HISS gives amorphous indium gallium oxide (1:1 In:Ga) with one O replaced by Cl (at an O site originally bonded to Ga at 1.83 Å, In at 2.11 Å, In at 2.16 Å, Fermi level at the conduction band minimum, against ½Cl2 and ½O2) (remark: a learned potential made the glass; not checked against measurements; one site in one model) an E$_{f}$ (q = +1) of 2.47 eV and an E$_{f}$ (q = -1) of 3.63 eV. r2SCAN+rVV10 gives the reaction 1/2 F2(g) → F(surface) on F adsorbed on clean InP(110), coverage 12.2 nm⁻² (1.47 nm² cell) (remark: this method missed its lab check on metals; a rebuilt layer, which a real surface needn't reach) an average ΔE of reaction over the coverage range from zero to the present coverage of -3.54 eV and an average reaction energy from 10.9 per nm² to this coverage of -3.45 eV. PBEsol on rescaled r2SCAN geometries gives a free-standing 1.05 nm thick (100) film of IrAl (space group Pm-3m) (7 atomic layers, both faces Al-terminated) (remark: not checked against measurements) an energy ΔE above the bulk crystal at T = 0 K with Al metal as the reservoir for atoms in excess of stoichiometry of 0.281 eV atom⁻¹ and an E$_{excess}$/A$_{nominal}$ at 0 K (surplus atoms vs. metallic Al) of 1.76 J m⁻². RPBE//r2SCAN+rVV10 gives the reaction SiMe2(C2H4CF3)(NMe2) → SiMe2(C2H4CF3)* + NMe2* (SiMe2(C2H4CF3)(NMe2) = (dimethylamino)dimethyl(3,3,3-trifluoropropyl)silane) on bare Ru(0001) surface (1.01 nm² cell) (remark: not checked against measurements) a reaction energy before product desorption, relative to the separated reactants, with the surface annealed of 0.49 eV. B2GP-PLYP-D3(BJ)//ωB97X-D3(BJ) gives gaseous GeFBr2 (name: dibromofluorogermyl radical) (remark: not checked against measurements) an IP_vert of 9.55 eV, an adiabatic ionization energy of 8.50 eV, a vertical electron affinity (VEA) of 2.94 eV, an adiabatic electron affinity of 3.79 eV and a VDE (anion) of 4.34 eV. transition-state theory on optB88-vdW//r2SCAN+rVV10 predicts that (cyclopentadienyl)indium adsorbed on a full inhibitor layer of (dimethylamino)trimethylsilane (bound by SiMe3(NMe2) + H* → SiC3H9* + C2H7N; 2.8 per nm²), less one molecule per cell, on amorphous SiO$_{2}$ with 4.1×10¹⁴ OH/cm² (1.45 nm² cell) (remark: not checked against measurements; one patch of a glass that a learned potential made; the slab has a lower form; with estimated vibrations) has an Arrhenius E$_{a}$ for molecular desorption at 250 °C of 0.65 eV, a log10 of the molecular desorption rate constant in s⁻¹ at 150 °C of 8.4, a log10 of the molecular desorption rate constant in s⁻¹ at 250 °C of 9.9 and a log10 of the molecular desorption rate constant in s⁻¹ at 350 °C of 10.9. r2SCAN predicts that Y$_{Si}$ in β-N$_{4}$Si$_{3}$ (space group P6$_{3}$/m) (in its lowest form at each charge) (remark: one charge would lose its carrier to a band; not checked against measurements) has a (0/+) thermodynamic transition level above the valence band edge of -0.03 eV, a shift per unit pressure of the (+1/0) defect level measured from the valence band edge, E$_{T}$ − E$_{V}$ of 59 meV/GPa and a pressure coefficient of E$_{C}$ − ε(+1/0) of -44 meV/GPa. RPBE on rescaled rev-vdW-DF2 geometries gives Ni-terminated δ-Ni$_{2}$Si(100) with Cu substituted for one Si atom 3.1 Å below the surface (axes b < a < c) (remark: the same calculation in rev-vdW-DF2 missed its lab check on pure metals; the clean slab may be magnetic) a substitution energy of Cu for Si relative to bulk Cu and bulk Si of 1.80 eV. B2GP-PLYP-D3(BJ)//ωB97X-D3(BJ) predicts that the electron-induced dipolar dissociation of gaseous ZrO$_{2}$ into O⁻ and ZrO⁺ (remark: not checked against measurements) has a thermodynamic threshold (T = 0 K) of 11.91 eV. PBEsol + Boltzmann transport with a constant mean free path predicts that FeB-type HfSi (space group Pnma) (r2SCAN structure, axes b < c < a) (remark: not checked against measurements) has a transverse ordinary magnetoresistance Δρ/ρ$_{0}$ (three-axis mean, B × mean free path = 100 T·nm) of 4.2 %, a transverse ordinary magnetoresistance Δρ/ρ$_{0}$ (three-axis mean, B × mean free path = 1000 T·nm) of 130 %, a longitudinal orbital MR ratio [ρ(B) − ρ(0)]/ρ(0) at Bℓ = 100 T nm, three-axis mean of 1.8 % and a longitudinal orbital MR ratio [ρ(B) − ρ(0)]/ρ(0) at Bℓ = 1000 T nm, three-axis mean of 35 %. HSE06 on r2SCAN+rVV10 geometries gives polar orthorhombic ZrO$_{2}$ (space group 29) with cation-site Y at 6.25% and compensating O vacancies on 1.56% of the O sublattice ((111) film at -2% biaxial strain, one quasi-random Zr30Y2O63 cell, uniform polarization reversal with the polar and spacer layers swapping roles) a theoretical band-gap energy (at the transition state) of 5.06 eV. PBEsol on HSE06 geometries gives the N$_{As}$–V$_{Ga}$ pair in ZB AsGa (charge -1, spin 1, about Cs symmetry, nucleus: As with 4 Ga at 2.45 to 2.48 Å, 4.08 Å from the atom with the most spin, mean of 2 alike) (remark: the isotropic part lacks core polarization; in a test radical the isotropic part was over 25% off the all-electron value) an A$_{iso}$(⁷⁵As) of 8.96 MHz and a ⁷⁵As dipolar hyperfine coupling A$_{dip}$ (A∥ = A$_{iso}$ + 2A_dip) of 8.16 MHz.